First-principles data

We ran r2SCAN+U+rVV10 on melilite-type Ba2CoGe2O7 and found that its elastic shear modulus is 34 GPa and its elastic modulus is 89 GPa. When CaAsP2 in P-1 is calculated with Boltzmann equation in r2SCAN, the fractional contribution of intermode tunnelling to κ_ph at T = 300 K from the phonon Boltzmann equation in r2SCAN is 2.37 %, the ratio of largest to smallest principal lattice thermal conductivity at 300 K from the phonon Boltzmann equation at the r²SCAN level is 1.81, the smallest principal value of the lattice thermal conductivity tensor at 300 K from the Boltzmann transport equation with r²SCAN is 2.81 W/(m·K), the mean phonon Γ/ω at 300 K (r2SCAN BTE) is 1.35 % and the directionally averaged lattice contribution to the thermal conductivity at 300 K (DFT, r2SCAN) is 4.1 W/(m·K).